{"compound": "Mg segregated at the Σ9 (114)[1-10] symmetric tilt grain boundary in bcc W", "system": "solute on the W site 2.1 Å away from the interface plane, boundary area of 0.85 nm² per solute atom", "method": "r2SCAN", "remark": "this method missed its lab check", "E_seg vs. substitutional solute in bulk W (E_seg < 0: segregation favored) [eV]": -0.09}